interstitial hydrogen under the surface of ferromagnetic cobalt(0001) (the most weakly bound atom of an adsorbed layer of 14.7 H atoms/nm² (7 per cell), with the others left on the surface, most stable site 2.15 to 4.3 Å deep) was studied in rev-vdW-DF2, where its largest displacement of a host atom (in the cell, from all its H atoms together) equals 0.08 Å and its strain energy of the host lattice (in the cell, from all its H atoms together) equals 0.10 eV.

Within rev-vdW-DF2, atomic phosphorus incorporated interstitially just below the Si-terminated (011) facet of PtSi (axes b < a < c, 1.3 P atoms/nm², most stable site up to 2.37 Å deep) (remark: metastable, as a structure with a displaced host atom lies over 1 eV lower) is found to have a largest displacement of a host atom of 1.15 Å and a strain energy of the host lattice of 2.75 eV.